First-principles data

EuRu$_{2}$As$_{2}$ in I4/mmm, No. 139 / DFT (r2SCAN) / plasma frequency 3.39 eV / rms Fermi velocity ⟨v_F²⟩^(1/2) 4.30 ×10⁵ m/s / ρ·λ 19.6 ×10⁻¹⁶ Ω m² / minimum plasma energy ħω_p 3.06 eV / maximum Drude plasma frequency 3.97 eV / resistivity × MFP along the best axis 14.4 ×10⁻¹⁶ Ω m²
shandite-type Ni$_{3}$Pb$_{2}$Se$_{2}$ in R$\bar{3}$m, No. 166 / DFT (r2SCAN) / plasma frequency 2.29 eV / rms Fermi velocity ⟨v_F²⟩^(1/2) 2.84 ×10⁵ m/s / ρ·λ 32.6 ×10⁻¹⁶ Ω m² / minimum plasma energy ħω_p 2.06 eV / maximum Drude plasma frequency 2.40 eV / resistivity × MFP along the best axis 30.3 ×10⁻¹⁶ Ω m²
Ca2Zn2In in Immm / DFT (r2SCAN) / plasma frequency 4.54 eV / rms Fermi velocity ⟨v_F²⟩^(1/2) 6.56 ×10⁵ m/s / ρ·λ 16.6 ×10⁻¹⁶ Ω m² / minimum plasma energy ħω_p 4.29 eV / maximum Drude plasma frequency 4.71 eV / resistivity × MFP along the best axis 16.0 ×10⁻¹⁶ Ω m²
PdRhSe$_{3}$ in R$\bar{3}$, No. 148 / DFT (r2SCAN) / plasma frequency 2.70 eV / rms Fermi velocity ⟨v_F²⟩^(1/2) 2.95 ×10⁵ m/s / ρ·λ 21.6 ×10⁻¹⁶ Ω m² / minimum plasma energy ħω_p 2.67 eV / maximum Drude plasma frequency 2.76 eV / resistivity × MFP along the best axis 21.3 ×10⁻¹⁶ Ω m²
LaPaS$_{3}$ in Pnma, No. 62 / DFT (r2SCAN) / plasma frequency 0.48 eV / rms Fermi velocity ⟨v_F²⟩^(1/2) 1.44 ×10⁵ m/s / ρ·λ 473 ×10⁻¹⁶ Ω m² / minimum plasma energy ħω_p 0.36 eV / maximum Drude plasma frequency 0.62 eV / resistivity × MFP along the best axis 362 ×10⁻¹⁶ Ω m²
LaCu2Ga5 in Immm / DFT (r2SCAN) / plasma frequency 4.66 eV / rms Fermi velocity ⟨v_F²⟩^(1/2) 7.46 ×10⁵ m/s / ρ·λ 18.0 ×10⁻¹⁶ Ω m² / minimum plasma energy ħω_p 4.05 eV / maximum Drude plasma frequency 5.39 eV / resistivity × MFP along the best axis 14.3 ×10⁻¹⁶ Ω m²
Ag$_{2}$Zn$_{2}$F$_{7}$ in Fd$\bar{3}$m, No. 227 / DFT (r2SCAN) / plasma frequency 0.51 eV / rms Fermi velocity ⟨v_F²⟩^(1/2) 0.75 ×10⁵ m/s / ρ·λ 188 ×10⁻¹⁶ Ω m² / charge-current spin polarization P$_{j}$ -100 %
SrAl$_{2}$Ge$_{2}$ in Pnma, No. 62 / DFT (r2SCAN) / plasma frequency 0.58 eV / rms Fermi velocity ⟨v_F²⟩^(1/2) 2.61 ×10⁵ m/s / ρ·λ 430 ×10⁻¹⁶ Ω m² / minimum plasma energy ħω_p 0.32 eV / maximum Drude plasma frequency 0.82 eV / resistivity × MFP along the best axis 247 ×10⁻¹⁶ Ω m²
Sr2Ni3AuSb4 in P-4m2 / DFT (r2SCAN) / plasma frequency 3.90 eV / rms Fermi velocity ⟨v_F²⟩^(1/2) 5.49 ×10⁵ m/s / ρ·λ 18.8 ×10⁻¹⁶ Ω m² / minimum plasma energy ħω_p 3.32 eV / maximum Drude plasma frequency 4.15 eV / resistivity × MFP along the best axis 16.5 ×10⁻¹⁶ Ω m²
Nb$_{2}$GaSb$_{3}$ in P$\bar{4}$m2, No. 115 / DFT (r2SCAN) / plasma frequency 1.84 eV / rms Fermi velocity ⟨v_F²⟩^(1/2) 3.26 ×10⁵ m/s / ρ·λ 53.0 ×10⁻¹⁶ Ω m² / minimum plasma energy ħω_p 1.73 eV / maximum Drude plasma frequency 1.89 eV / resistivity × MFP along the best axis 47.6 ×10⁻¹⁶ Ω m²
η-carbide W$_{6}$Ni$_{6}$C / DFT (r2SCAN) / plasma frequency 2.08 eV / rms Fermi velocity ⟨v_F²⟩^(1/2) 1.58 ×10⁵ m/s / ρ·λ 19.7 ×10⁻¹⁶ Ω m²
ZrPdCu$_{2}$ in Pmmn, No. 59 / DFT (r2SCAN) / plasma frequency 3.82 eV / rms Fermi velocity ⟨v_F²⟩^(1/2) 4.27 ×10⁵ m/s / ρ·λ 16.2 ×10⁻¹⁶ Ω m² / minimum plasma energy ħω_p 2.93 eV / maximum Drude plasma frequency 4.99 eV / resistivity × MFP along the best axis 9.86 ×10⁻¹⁶ Ω m²
PaRu$_{3}$ in Pm$\bar{3}$m, No. 221 / DFT (r2SCAN) / plasma frequency 6.67 eV / rms Fermi velocity ⟨v_F²⟩^(1/2) 5.24 ×10⁵ m/s / ρ·λ 6.15 ×10⁻¹⁶ Ω m²
AuGa in Pnma, No. 62 / DFT (r2SCAN) / plasma frequency 6.32 eV / rms Fermi velocity ⟨v_F²⟩^(1/2) 10.6 ×10⁵ m/s / ρ·λ 13.8 ×10⁻¹⁶ Ω m² / minimum plasma energy ħω_p 5.33 eV / maximum Drude plasma frequency 7.32 eV / resistivity × MFP along the best axis 10.5 ×10⁻¹⁶ Ω m²
Y$_{2}$Mg$_{2}$Fe in I4/mmm, No. 139 / DFT (r2SCAN) / plasma frequency 3.43 eV / rms Fermi velocity ⟨v_F²⟩^(1/2) 3.84 ×10⁵ m/s / ρ·λ 20.1 ×10⁻¹⁶ Ω m² / minimum plasma energy ħω_p 2.76 eV / maximum Drude plasma frequency 3.73 eV / resistivity × MFP along the best axis 18.9 ×10⁻¹⁶ Ω m²
Y3Ir2Zn in P4/mmm / DFT (r2SCAN) / plasma frequency 4.74 eV / rms Fermi velocity ⟨v_F²⟩^(1/2) 5.77 ×10⁵ m/s / ρ·λ 13.6 ×10⁻¹⁶ Ω m² / minimum plasma energy ħω_p 3.69 eV / maximum Drude plasma frequency 5.18 eV / resistivity × MFP along the best axis 11.3 ×10⁻¹⁶ Ω m²